DFT results

Crystal	Space group	Method	Remark	Harmonic formation enthalpy at 298 K relative to solid Ti and gaseous Cl2 at 1 bar [eV atom⁻¹]
titanium dichloride (TiCl2)	R3m	r²SCAN+rVV10//rev-vdW-DF2	not checked against measurements	-1.858